First-principles data

r²SCAN+U predicts that MgNiTi₂O₆ (No. 146) has an electrons per atom (filled shells, Ni 3d) of 8.2, a band centre from the valence band top (filled shells, Ni 3d) of -2.30 eV, an electrons per atom (filled shells, Ti 3d) of 1.9, a band centre from the valence band top (filled shells, Ti 3d) of -3.09 eV, an electrons per atom (filled shells, O 2p) of 5.1 and a band centre from the valence band top (filled shells, O 2p) of -2.44 eV. r²SCAN gives La₂IrSi₃ (No. 69) an electrons per atom (filled shells, Si 3p) of 2.9 and a band centre from the Fermi level (filled shells, Si 3p) of -3.18 eV. r²SCAN predicts that LaFeGe₃ (No. 65) has an electrons per atom (filled shells, Ge 4s) of 1.4, a band centre from the Fermi level (filled shells, Ge 4s) of -8.64 eV, an electrons per atom (filled shells, Ge 4p) of 2.8 and a band centre from the Fermi level (filled shells, Ge 4p) of -2.98 eV. r²SCAN gives PbY3O6 (R-3) an electrons per atom (filled shells, Pb 6s) of 1.4, a band centre from the valence band top (filled shells, Pb 6s) of -6.29 eV, an electrons per atom (filled shells, Pb 6p) of 0.9, a band centre from the valence band top (filled shells, Pb 6p) of -3.82 eV, an electrons per atom (filled shells, Y 4d) of 1.2 and a band centre from the valence band top (filled shells, Y 4d) of -3.14 eV. r²SCAN predicts that Pd2Pt8In (C2/m) has an electrons per atom (filled shells, In 5p) of 2.2 and a band centre from the Fermi level (filled shells, In 5p) of -4.85 eV. r²SCAN+rVV10 gives C₇H₅ClO₂Os (No. 14) an electrons per atom (filled shells, O 2p) of 4.4, a band centre from the valence band top (filled shells, O 2p) of -6.00 eV, an electrons per atom (filled shells, Cl 3p) of 5.5 and a band centre from the valence band top (filled shells, Cl 3p) of -1.99 eV. r²SCAN gives MgMn₂AlGe₂ (No. 99) an electrons per atom (filled shells, Ge 4p) of 3.5 and a band centre from the Fermi level (filled shells, Ge 4p) of -3.42 eV. r²SCAN predicts that NaH3Se2O6 (P21/c) has an electrons per atom (filled shells, H 1s) of 0.4, a band centre from the valence band top (filled shells, H 1s) of -7.04 eV, an electrons per atom (filled shells, Se 4p) of 2.2, a band centre from the valence band top (filled shells, Se 4p) of -4.69 eV, an electrons per atom (filled shells, O 2p) of 4.9 and a band centre from the valence band top (filled shells, O 2p) of -2.67 eV. r²SCAN predicts that ordered Sr₀.₅Ca₀.₅Au₂ (No. 191) has an electrons per atom (filled shells, Au 5d) of 9.8 and a band centre from the Fermi level (filled shells, Au 5d) of -4.46 eV. r²SCAN gives Mo₁₂NiAl₃ (No. 47) an electrons per atom (filled shells, Mo 4d) of 5.3, a band centre from the Fermi level (filled shells, Mo 4d) of -2.58 eV, an electrons per atom (filled shells, Ni 3d) of 8.7, a band centre from the Fermi level (filled shells, Ni 3d) of -2.02 eV, an electrons per atom (filled shells, Al 3p) of 2.2 and a band centre from the Fermi level (filled shells, Al 3p) of -3.19 eV. r²SCAN gives SrMgAg₂Ga (No. 44) an electrons per atom (filled shells, Ag 4d) of 9.9, a band centre from the Fermi level (filled shells, Ag 4d) of -5.09 eV, an electrons per atom (filled shells, Ga 4s) of 1.6, a band centre from the Fermi level (filled shells, Ga 4s) of -6.21 eV, an electrons per atom (filled shells, Ga 4p) of 3.1 and a band centre from the Fermi level (filled shells, Ga 4p) of -1.93 eV. r²SCAN+rVV10 gives Sr₃Th₂ZrAs₆ (No. 12) an electrons per atom (filled shells, As 4p) of 4.2 and a band centre from the valence band top (filled shells, As 4p) of -1.78 eV. r²SCAN predicts that Y₂IrP (No. 38) has an electrons per atom (filled shells, Y 4d) of 2.0, a band centre from the Fermi level (filled shells, Y 4d) of -2.46 eV, an electrons per atom (filled shells, Ir 5d) of 8.1, a band centre from the Fermi level (filled shells, Ir 5d) of -2.23 eV, an electrons per atom (filled shells, P 3p) of 3.9 and a band centre from the Fermi level (filled shells, P 3p) of -3.29 eV. r²SCAN gives Mg₂Ni₉P₃ (No. 15) an electrons per atom (filled shells, Ni 3d) of 8.9, a band centre from the Fermi level (filled shells, Ni 3d) of -2.20 eV, an electrons per atom (filled shells, P 3p) of 3.9 and a band centre from the Fermi level (filled shells, P 3p) of -5.91 eV. r²SCAN+rVV10 gives C₃₄H₃₂Cl₄CuN₆O₂ (No. 2) an electrons per atom (filled shells, N 2p) of 3.0, a band centre from the valence band top (filled shells, N 2p) of -5.42 eV, an electrons per atom (filled shells, H 1s) of 0.7, a band centre from the valence band top (filled shells, H 1s) of -5.93 eV, an electrons per atom (filled shells, Cu 3d) of 9.3 and a band centre from the valence band top (filled shells, Cu 3d) of -2.39 eV. r²SCAN+U predicts that Li2Co(CO3)(SO4) (P21/m) has an electrons per atom (filled shells, O 2p) of 4.9 and a band centre from the valence band top (filled shells, O 2p) of -3.70 eV. r²SCAN predicts that PdIn₆Ge₂ (No. 189) has an electrons per atom (filled shells, Ge 4s) of 1.5, a band centre from the Fermi level (filled shells, Ge 4s) of -8.01 eV, an electrons per atom (filled shells, Ge 4p) of 2.7 and a band centre from the Fermi level (filled shells, Ge 4p) of -3.12 eV. r²SCAN+rVV10 predicts that C₉H₁₀N₂S₂ (No. 2) has an electrons per atom (filled shells, C 2p) of 2.8, a band centre from the valence band top (filled shells, C 2p) of -5.13 eV, an electrons per atom (filled shells, H 1s) of 0.7, a band centre from the valence band top (filled shells, H 1s) of -6.02 eV, an electrons per atom (filled shells, N 2p) of 3.2 and a band centre from the valence band top (filled shells, N 2p) of -5.49 eV. r²SCAN gives KBi₃O₄Cl₂ (No. 63) an electrons per atom (filled shells, K 3p) of 6.0, a band centre from the valence band top (filled shells, K 3p) of -11.28 eV, an electrons per atom (filled shells, Bi 6s) of 1.7, a band centre from the valence band top (filled shells, Bi 6s) of -8.10 eV, an electrons per atom (filled shells, Bi 6p) of 1.4 and a band centre from the valence band top (filled shells, Bi 6p) of -3.05 eV. r²SCAN predicts that HfIrCu (No. 63) has an electrons per atom (filled shells, Hf 5d) of 3.0, a band centre from the Fermi level (filled shells, Hf 5d) of -2.84 eV, an electrons per atom (filled shells, Ir 5d) of 8.1, a band centre from the Fermi level (filled shells, Ir 5d) of -3.04 eV, an electrons per atom (filled shells, Cu 3d) of 9.7 and a band centre from the Fermi level (filled shells, Cu 3d) of -3.01 eV. r²SCAN+rVV10 gives La5GaTe4 (I4/m) an electrons per atom (filled shells, Ga 4p) of 2.3, a band centre from the Fermi level (filled shells, Ga 4p) of -0.88 eV, an electrons per atom (filled shells, Te 5s) of 1.6, a band centre from the Fermi level (filled shells, Te 5s) of -12.06 eV, an electrons per atom (filled shells, Te 5p) of 4.4 and a band centre from the Fermi level (filled shells, Te 5p) of -3.80 eV. r²SCAN gives La5Ni6In11 (Cmmm) an electrons per atom (filled shells, In 5s) of 1.1, a band centre from the Fermi level (filled shells, In 5s) of -5.89 eV, an electrons per atom (filled shells, In 5p) of 2.1 and a band centre from the Fermi level (filled shells, In 5p) of -2.84 eV. r²SCAN gives La₂Au₄Ga₃Bi (No. 115) an electrons per atom (filled shells, Ga 4s) of 1.3, a band centre from the Fermi level (filled shells, Ga 4s) of -6.41 eV, an electrons per atom (filled shells, Ga 4p) of 2.3, a band centre from the Fermi level (filled shells, Ga 4p) of -3.03 eV, an electrons per atom (filled shells, Bi 6s) of 1.7 and a band centre from the Fermi level (filled shells, Bi 6s) of -11.20 eV. r²SCAN gives Ba₄SrHf₅O₁₅ (No. 166) an electrons per atom (filled shells, Ba 5p) of 5.9, a band centre from the valence band top (filled shells, Ba 5p) of -10.56 eV, an electrons per atom (filled shells, Hf 5d) of 1.8, a band centre from the valence band top (filled shells, Hf 5d) of -2.79 eV, an electrons per atom (filled shells, O 2p) of 5.1 and a band centre from the valence band top (filled shells, O 2p) of -1.75 eV. r²SCAN gives Pd9PtSn2 (P4/mmm) an electrons per atom (filled shells, Sn 5p) of 2.4 and a band centre from the Fermi level (filled shells, Sn 5p) of -4.34 eV. r²SCAN predicts that AuZnGa₂ (No. 11) has an electrons per atom (filled shells, Au 5d) of 9.5, a band centre from the Fermi level (filled shells, Au 5d) of -5.79 eV, an electrons per atom (filled shells, Zn 3d) of 10, a band centre from the Fermi level (filled shells, Zn 3d) of -7.66 eV, an electrons per atom (filled shells, Ga 4s) of 1.3 and a band centre from the Fermi level (filled shells, Ga 4s) of -6.56 eV. r²SCAN+U+rVV10 predicts that CsCrBr₃ (No. 15) has an electrons per atom (filled shells, Cs 5p) of 6.0, a band centre from the valence band top (filled shells, Cs 5p) of -8.26 eV, an electrons per atom (filled shells, Cr 3d) of 4.7, a band centre from the valence band top (filled shells, Cr 3d) of -2.06 eV, an electrons per atom (filled shells, Br 4p) of 5.6 and a band centre from the valence band top (filled shells, Br 4p) of -3.14 eV. r²SCAN predicts that Na₄Au₂BiAs (No. 38) has an electrons per atom (filled shells, As 4s) of 1.8, a band centre from the valence band top (filled shells, As 4s) of -10.36 eV, an electrons per atom (filled shells, As 4p) of 4.3 and a band centre from the valence band top (filled shells, As 4p) of -2.07 eV. r²SCAN gives V₃Ru₄Cu (No. 166) an electrons per atom (filled shells, V 3d) of 3.8, a band centre from the Fermi level (filled shells, V 3d) of -2.90 eV, an electrons per atom (filled shells, Ru 4d) of 7.3, a band centre from the Fermi level (filled shells, Ru 4d) of -3.28 eV, an electrons per atom (filled shells, Cu 3d) of 9.7 and a band centre from the Fermi level (filled shells, Cu 3d) of -2.93 eV. r²SCAN predicts that TaNb₄Al (No. 12) has an electrons per atom (filled shells, Ta 5d) of 3.9, a band centre from the Fermi level (filled shells, Ta 5d) of -1.84 eV, an electrons per atom (filled shells, Nb 4d) of 4.3, a band centre from the Fermi level (filled shells, Nb 4d) of -1.90 eV, an electrons per atom (filled shells, Al 3p) of 2.3 and a band centre from the Fermi level (filled shells, Al 3p) of -2.65 eV. r²SCAN+U gives K4InPu3O12 (P-1) an electrons per atom (filled shells, K 3p) of 5.9, a band centre from the valence band top (filled shells, K 3p) of -12.07 eV, an electrons per atom (filled shells, In 5s) of 0.6, a band centre from the valence band top (filled shells, In 5s) of -5.40 eV, an electrons per atom (filled shells, In 5p) of 0.7 and a band centre from the valence band top (filled shells, In 5p) of -3.51 eV. r²SCAN gives La8CoCu2 (C2/m) an electrons per atom (filled shells, Cu 3d) of 9.6 and a band centre from the Fermi level (filled shells, Cu 3d) of -3.19 eV.